Calculated properties

Formula & Symmetry & Case & Theory & Remark & Result \\
\hline
baddeleyite-type HfO$_{2}$ & - & C$_{\mathrm{O}}$-Sr$_{\mathrm{Hf}}$ complex, charge -1, spin 1/2, on the O site with 3 Hf at a mean 2.08 Å, about C1 symmetry, nucleus: Hf with 6 O at 2.02 to 2.29 Å and 1 C at 2.25 Å, 2.25 Å from the atom with the most spin & PBEsol on HSE06 geometries & the isotropic part lacks core polarization & isotropic hyperfine coupling constant of ¹⁷⁷Hf -18.2 MHz; axial part (A∥ − A$_{iso}$)/2 of the ¹⁷⁷Hf hyperfine tensor 1.13 MHz \\
pristine GaAs(110) & - & surface Ga atom (bonded to 3 As, and to N of the adsorbate; 0.1 Å below the adsorbate-free surface's top heavy atom) beside the adsorbed product of the step NH3 → NH2* + H* (NH3 dissociates at a bond to H), adsorbate coverage of 0.74 per nm² & r2SCAN on r2SCAN+rVV10 geometries & the product may have lower forms & ground-state Bader charge of Ga 1.02 e; q$_{Bader}$(Ga) with the core hole (hole charge included) 1.05 e \\
HfO$_{4}$Zr & Pc, No. 7 & C$_{\mathrm{O}}$-Y$_{\mathrm{Hf}}$ complex, polar orthorhombic phase, Hf and Zr in alternate (001) planes, charge -1, on the O site with 2 Hf at 2.12 to 2.24 Å and 2 Zr at 2.15 to 2.26 Å, atom: C with 1 O at 1.58 Å, 1 Hf at 2.12 Å, 2 Zr at 2.12 to 2.32 Å and 1 Y at 2.45 Å, part of the defect & r2SCAN ΔSCF & such values missed their lab check & C 1s XPS chemical shift vs. C on the O site (q = -2) 2.56 eV; C 1s BE shift due to initial-state effects, relative to the C-on-O defect at q = -2 2.28 eV; core-hole screening contribution to the C 1s binding-energy shift with respect to substitutional C_O with charge -2 0.28 eV \\
first-order saddle point on the gas-phase ligand-exchange pathway from Sn(CH$_{3}$)$_{4}$ + GeH$_{4}$ to SnH(CH$_{3}$)$_{3}$ + GeH$_{3}$CH$_{3}$ & - & singlet-state reaction & ωB97X-D3(BJ) & - & length of the breaking Sn–C bond 2.61 Å; Mayer bond order of the breaking Sn–C bond 0.36; length of the breaking Ge–H bond 1.68 Å; Mayer bond order of the breaking Ge–H bond 0.50; forming Sn–H bond length 1.90 Å; Sn–H Mayer bond order (forming bond) 0.38 \\
elementary step CH$_{3}$CH$_{2}$CH$_{2}$* + * → CH$_{3}$CHCH$_{2}$* + H* on Pt(111) & - & - & r2SCAN+rVV10//rev-vdW-DF2 & not checked against measurements & ΔE$_{rxn}$ (species adsorbed separately) -0.51 eV \\
amorphous In-Ga-Zn oxide (In:Ga:Zn = 3:1:1) & - & O atom (bonded to 4 In at 2.09 to 2.29 Å), defect-free, quenched sample 8 & r2SCAN & such values missed their lab check; a learned potential made the glass & ¹⁷O quadrupole coupling C_Q (eQV_zz/h) 3.09 MHz; quadrupolar asymmetry 0.58 \\
anatase (O$_{2}$Ti) & - & Al$_{\mathrm{Ti}}$-Y$_{\mathrm{Ti}}$ complex, lowest-energy structure taken separately for each charge & DD-r2SCAN & not checked against measurements & trace of the relaxation volume tensor for q = -2, E$_{F}$ at the VBM 12.3 Å3; relaxation volume in charge state -2 with the Fermi level at the conduction band minimum 12.8 Å3; strain derivative of the defect formation energy, dE_f/dε, for biaxial tension in the (001) plane, q = -2, E$_{F}$ at the VBM -209 meV/%; strain derivative of the defect formation energy for uniaxial stress along [100] (tensile strain positive), charge state -2, E$_{F}$ at the VBM, minimum over defect orientations -88 meV/%; max. dE_f/dε over orientations (uniaxial stress ∥ [100], tensile ε > 0, q = -2, E$_{F}$ = E$_{VBM}$) -79 meV/% \\
orthorhombic CN$_{4}$Si$_{2}$ & Aea2, No. 41 & Co$_{\mathrm{i}}$ & r2SCAN with HSE06 band edges & a lower state may be missing; less sure for a partly filled d or f shell; the host's gap may be too narrow & (0/+) defect level above the top of the valence band 3.09 eV; (0/+) defect level below the bottom of the conduction band 2.69 eV \\
clean Si(111)-(2×2) adatom–rest-atom surface & - & Cl atom (bonded to Si of the surface) of reacted MoO2Cl2 (split into ClMoO2 (on Si) and Cl (on Si)), adsorbate coverage of 0.65 per nm² & r2SCAN ΔSCF on r2SCAN+rVV10 geometries & not checked against measurements; the real surface's full reconstruction is left out; other products may be lower & initial-state component of the Cl 2p3/2 binding energy shift with respect to Cl bound to Mo in gaseous MoO$_{2}$Cl$_{2}$ -0.87 eV \\
single Fe adatom at a type-A step edge (square microfacet) of Zn(0001) & - & - & r2SCAN+rVV10 & the adatom is metastable, as it's lower once it enters or rearranges the surface & minimum Zn distance at the step's foot 2.41 Å; Bader atomic charge at the step foot 0.21 e; magnitude of the Hirshfeld-partitioned spin moment at the step foot 3.15 μB \\
diamond (C) & - & Ir$_{\mathrm{C}}$, charge 0, spin 1/2, about C3v symmetry, nucleus: C with 4 C at 1.51 to 1.55 Å, 3.83 Å from the atom with the most spin, mean of 3 alike & DD-PBE0 on HSE06 geometries & - & isotropic ¹³C hyperfine coupling constant 35.8 MHz; b(¹³C) (where A∥ = a + 2b) 2.77 MHz; net unpaired spin inside the atomic Voronoi polyhedron 0.025 electrons \\
Mo(N(CH$_{3}$)$_{2}$)4* ⟶ Mo(N(CH$_{3}$)$_{2}$)3* + N(CH$_{3}$)$_{2}$* over Mo(321) with preadsorbed O at 10.8 atoms nm⁻² & - & in-plane cell area 1.67 nm² & rev-vdW-DF2 & the barrier may be far too high, as the path may not begin at the reactant's lowest pose; the layer rearranges into a higher form than its reference, and a lower one may exist & transition-state Mo–N bond length for the bond being broken 2.49 Å; magnitude of the imaginary vibrational wavenumber at the saddle point, slab kept rigid 56 cm-1; q$_{Bader}$(ads) at the TS -0.16 e; ZPE(TS) − ZPE(reactant state) -0.03 eV \\